First-principles data

1. scandium chromium carbide Sc$_2$CrC$_2$ (#12), (001) face, film 5.5 angstroms in thickness: r²SCAN density of states N(E) averaged over approximately E$_F$ ± 0.2 eV 0.665 states/eV per atom
2. Sc$_2$Cu$_2$In intermetallic (#127), (100) face, film 14.3 angstroms in thickness: BEEF-vdW density of states N(E) averaged over approximately E$_F$ ± 0.2 eV 0.913 states/eV per atom
3. MgTiAu4 (P4/mmm), (110) surface, 9.6 Å film: r²SCAN+SOC density of states N(E) averaged over approximately E$_F$ ± 0.2 eV 0.713 states/eV per atom
4. tungsten boride WB$_2$ (#166), (11-20) face, film 4.5 angstroms in thickness: r²SCAN+SOC density of states N(E) averaged over approximately E$_F$ ± 0.2 eV 0.153 states/eV per atom
5. Ta$_3$Ru$_4$Al intermetallic (#123), (110) face, film 10.8 angstroms in thickness: r²SCAN density of states N(E) averaged over approximately E$_F$ ± 0.2 eV 0.595 states/eV per atom
6. Pt8Ni (I4/mmm), (001) surface, 3.9 Å film: GGA-PBEsol density of states N(E) averaged over approximately E$_F$ ± 0.2 eV 1.562 states/eV per atom, spin polarization near E$_F$ -8.16 %, maximum atom-resolved spin moment 0.872 μ_B
7. GeSiCSn (010) (#25), film 9.4 angstroms in thickness: r²SCAN density of states N(E) averaged over approximately E$_F$ ± 0.2 eV 0.309 states/eV per atom
8. ordered MgIn$_{0.8}$Al$_{0.2}$ (101) (#123), film 9.4 angstroms in thickness: MS-PBEl (remark: doubtful) density of states N(E) averaged over approximately E$_F$ ± 0.2 eV 0.472 states/eV per atom
9. tantalum niobium tungsten carbide TaNb$_2$WC$_4$ (#160): r²SCAN density of states N(E) averaged over approximately E$_F$ ± 0.2 eV 0.336 states/eV per atom
10. Ca2YAg (P4mm), (110) surface, 12.9 Å film: r²SCAN+SOC (remark: doubtful) density of states N(E) averaged over approximately E$_F$ ± 0.2 eV 0.996 states/eV per atom
11. TiNb$_4$Mo$_5$ intermetallic (#123), (110) face, film 6.8 angstroms in thickness: GGA-PBEsol (remark: doubtful) density of states N(E) averaged over approximately E$_F$ ± 0.2 eV 1.075 states/eV per atom
12. SrPd$_2$GaSn intermetallic (#129): vdW-DF3-opt1 density of states N(E) averaged over approximately E$_F$ ± 0.2 eV 0.578 states/eV per atom
13. Sc$_2$Au$_3$In intermetallic (#164), (10-10) face, film 12.3 angstroms in thickness: r²SCAN density of states N(E) averaged over approximately E$_F$ ± 0.2 eV 0.515 states/eV per atom
14. calcium copper gallium germanide CaCu$_2$GaGe (#44): r²SCAN density of states N(E) averaged over approximately E$_F$ ± 0.2 eV 0.361 states/eV per atom
15. Nb$_3$WMo$_6$ intermetallic (#11), (100) face, film 15.0 angstroms in thickness: optB88-vdW density of states N(E) averaged over approximately E$_F$ ± 0.2 eV 0.739 states/eV per atom
16. RhNiCuZn intermetallic (#216), (110) face, film 10.2 angstroms in thickness: r²SCAN+rVV10 (remark: doubtful: the cells may be in different spin or electronic states, so their differences needn't come from the stated change) density of states N(E) averaged over approximately E$_F$ ± 0.2 eV 1.212 states/eV per atom